DFT results

VC2 [P6/mmm, No. 191], with the lattice vectors of VB2
functional: LDA
density of states N(E) averaged over approximately EF ± 0.2 eV: 0.698 states/eV per atom
maximum local spin moment: 0.000 μ_B

Ti3NbSi2Ge2 [Pmmm, No. 47], under 16 GPa
functional: optB88-vdW
density of states N(E) averaged over approximately EF ± 0.2 eV: 0.585 states/eV per atom